When the homogeneous gas reaction in which WHBr<sub>4</sub> and AlH<sub>3</sub> swap ligands to yield WH<sub>2</sub>Br<sub>3</sub> and AlH<sub>2</sub>Br is calculated with ωB97X-D3(BJ), the W-Br distance (reacting bond in the first reactant) is 2.42 Å, the W-Br Mayer bond order (reacting bond in the first reactant) is 1.16, the Hirshfeld charge on the W in the first reactant is 0.38 e, the Al-H distance (reacting bond in the second reactant) is 1.59 Å, the Al-H Mayer bond order (reacting bond in the second reactant) is 0.95 and the Hirshfeld charge on the Al in the second reactant is 0.49 e.